Simulation summary

AgGeSiP3 (space group Cm); HSE06; calculated band gap: 0.31 eV
In2Ti4O9 (space group P-1); r2SCAN+rVV10; area-averaged γ of the equilibrium crystal shape (ECS): 0.43 J/m²; Wulff area fraction of the main facet family: 63 %; ECS flatness: 3.6; particle elongation (Gibbs–Wulff construction): 1.02; Wulff shape sphericity Ψ: 0.67; formation energy of a 5 nm nanoparticle: -2.768 eV per atom
GeO(OH)2 (space group P21); r2SCAN+rVV10; volume per atom: 7.6 Å³ per atom
orthorhombic Ba4GeO3 (space group #63); r2SCAN; magnetic moment per atom: 0.00 μB per atom
SiC (space group I4cm); HSE06; calculated band gap: 3.34 eV [measured: SiC (6H, P63mc): band gap 2.86 eV (298 K, indirect)]
monoclinic Na6Bi2O (space group #15); r2SCAN+rVV10; enthalpy of formation: -0.74 eV per atom
monoclinic LiCu5P2S8 (space group #6); r2SCAN; K0: 75 GPa
tetragonal HfZr2P (space group #86); r2SCAN; enthalpy of formation: -0.90 eV per atom
Y5Au2Bi (space group I4/mcm), neutral Bi vacancy, Bi-rich; r2SCAN+rVV10; defect formation energy: 3.71 eV
NbO (space group Pm-3m); r2SCAN; ρ: 7.23 g/cm^3; energy above the lowest-energy combination of other phases: -51 meV per atom; cohesion energy: 6.85 eV per atom; density of states at the Fermi energy: 0.35 per eV per atom [measured: density 7.26 g/cm³ (fcc), cohesive energy 7.3 eV per atom (heat of atomization of crystalline solid)]
Li12Ag12Cu10Se3I32 (space group P2); r2SCAN+rVV10; enthalpy of formation: -0.55 eV per atom
(010)-oriented monoclinic MgUO2Cl4 surface (space group #12); HSE06, as a correction to r2SCAN+rVV10; HSE06 ionisation potential (IP): 9.03 eV